Crystal  System  Functional  Remark  Result
reaction Rh(acac)(cod)* + O* → Rh(cyclo[CCH2CH2CHCHCH2CH2CH])(acac)* + OH* on Rh(211) precovered with 7.9 O per nm²  1.78 nm² cell, acac: acetylacetonate, cod: 1,5-cyclooctadiene  harmonic transition-state theory on r2SCAN+rVV10//rev-vdW-DF2  the same calculation in rev-vdW-DF2 missed its lab check on clean surfaces' barriers; the surface itself rearranges; the layer rearranges into a higher form than its reference, and a lower one may exist; the barrier may be too high, as the path starts above the reactants' lowest state; the slab's lower magnetic state isn't used; may be too fast, as any rise to the separated fragments isn't counted  lg(kf/s⁻¹) at 200 °C, site-normalised, unit coverages -7.3; lg(kf/s⁻¹) at 300 °C, site-normalised, unit coverages -3.7; lg(kf/s⁻¹) at 400 °C, site-normalised, unit coverages -1.2
breakup of surface-bound Mo(C6H6)2 into adsorbed Mo(C6H6) and C6H6 fragments on the (321) face of molybdenum already carrying 6.6 CO per square nanometer  periodic surface cell of 1.67 square nanometres  harmonic transition-state theory on optB88-vdW//rev-vdW-DF2  the same calculation in rev-vdW-DF2 missed its lab check on clean surfaces' barriers; a bond is so stretched that an adsorbate may be little more than its pieces; the saddle has no imaginary mode on a rigid slab; a lower path may have been missed; may be too fast, as any rise to the separated fragments isn't counted  log10 of the rate constant of the forward reaction in s⁻¹ at 200 °C 6.1; log10 of the rate constant of the forward reaction in s⁻¹ at 300 °C 7.3; log10 of the rate constant of the forward reaction in s⁻¹ at 400 °C 8.1
reaction Ir(C2H4)2(Cp)* → Ir(C2H4)(Cp)* + C2H4* on Ir(100)  -  harmonic transition-state theory on optB88-vdW//rev-vdW-DF2  the same calculation in rev-vdW-DF2 missed its lab check on barriers  log10 of the rate constant of the forward reaction in s⁻¹ at 200 °C 1.1; log10 of the rate constant of the forward reaction in s⁻¹ at 300 °C 3.5; log10 of the rate constant of the forward reaction in s⁻¹ at 400 °C 5.2; base-10 logarithm of the reactive sticking coefficient at 300 °C -0.6
CH3C(C)C(CH)CH3* → CH3C(C)C(C)CH3* + H* on Al/Ru-terminated RuAl(110)  -  harmonic transition-state theory on r2SCAN+rVV10//rev-vdW-DF2  the same calculation in rev-vdW-DF2 missed its lab check on barriers; the slab's lower magnetic state isn't used  log10 of the rate constant of the forward reaction in s⁻¹ at 200 °C 12.2; log10 of the rate constant of the forward reaction in s⁻¹ at 300 °C 12.5; log10 of the rate constant of the forward reaction in s⁻¹ at 400 °C 12.6; log10 of the reverse rate coefficient in s⁻¹ per surface site at 300 °C, for unit coverages of the reacting species 7.6
reaction Ti(CH3)2Cp2* → Ti(CH3)Cp2* + CH3* on Si-terminated C54-TiSi2(111) precovered with 13.2 H per nm²  periodic surface cell of 1.82 square nanometres  harmonic transition-state theory on RPBE//rev-vdW-DF2  the surface itself rearranges; the layer rearranges into a lower form than its reference; the layer has a lower arrangement that the search missed; counts from the reactant's rearranged layer; the top may be too high, as its layer is in a higher form than the reactant's; the search may have missed a lower arrangement of the layer; may include a further rebuilding of the surface; only an estimate, as no saddle converged; may be too fast, as any rise to the separated fragments isn't counted; the reactant is unbound in this method, so this means little  log10 of the rate constant of the forward reaction in s⁻¹ at 200 °C 3.5; log10 of the rate constant of the forward reaction in s⁻¹ at 300 °C 5.0; log10 of the rate constant of the forward reaction in s⁻¹ at 400 °C 6.0
the reaction Al(C2H5)2(Cp)* → Al(C2H5)2* + (Cp)* on Al/Cu-terminated η2-CuAl(001) (axes b < c < a)  -  harmonic transition-state theory on RPBE//rev-vdW-DF2  an adsorbate's ring lies on the surface, and has nearly left its metal; the reactant is unbound in this method, so this means little  log10 of the rate constant of the forward reaction in s⁻¹ at 200 °C 11.0; log10 of the rate constant of the forward reaction in s⁻¹ at 300 °C 11.5; log10 of the rate constant of the forward reaction in s⁻¹ at 400 °C 11.8
the reaction SiH3N(CH3)2* → N(CH3)2* + SiH3* on Ru/Si-terminated CsCl-type RuSi(110) precovered with 12.3 O per nm²  0.97 nm² cell  harmonic transition-state theory on r2SCAN+rVV10//rev-vdW-DF2  the same calculation in rev-vdW-DF2 missed its lab check on clean surfaces' barriers; the surface itself rearranges; the layer rearranges into a lower form than its reference; an adsorbed state may be short-lived; it may split as it lands; counts from the reactant's rearranged layer; the top may be too high, as its layer is in a higher form than the reactant's; the search may have missed a lower arrangement of the layer; may include a further rebuilding of the surface; may be too fast, as any rise to the separated fragments isn't counted  log10 of the rate constant of the forward reaction in s⁻¹ at 200 °C -14.4; log10 of the rate constant of the forward reaction in s⁻¹ at 300 °C -10.2; log10 of the rate constant of the forward reaction in s⁻¹ at 400 °C -7.2
CH3O* → CH3* + O* on Co/Si-terminated CoSi2(110)  -  harmonic transition-state theory on RPBE//rev-vdW-DF2  -  log10 of the rate constant of the forward reaction in s⁻¹ at 200 °C 3.3; log10 of the rate constant of the forward reaction in s⁻¹ at 300 °C 5.2; log10 of the rate constant of the forward reaction in s⁻¹ at 400 °C 6.6; log10 of the reverse rate coefficient in s⁻¹ per surface site at 300 °C, for unit coverages of the reacting species -3.2